Crystal, Space group, Functional, Result
tetragonal GeAs, -, r²SCAN+D4, formation energy 0.1 eV per atom
LiSr2TiN3, P4/nmm, DFT-r2SCAN, volume 15 Å³ per atom